Calculated properties

NbN (No. 187), fluorine interstitial migration, highest TS for [001] diffusion, F coordination: 3 N + 6 Nb by r2SCAN -> d_min(F-N) 2.04 angstrom, d_min(F-Nb) 2.28 angstrom, distance between the F atom and the closest N site of the perfect lattice 1.72 angstrom, F hop length 2.90 angstrom